crystal & symmetry & method & total solar absorptance of a smooth, flat surface [%] & −Re(ε)/Im(ε) at a wavelength of 633 nm & reflectance R at λ = 633 nm [%] \\
\hline
BaZnAsP & P4/nmm & r2SCAN+rVV10 & 54 & 0.00 & 24 \\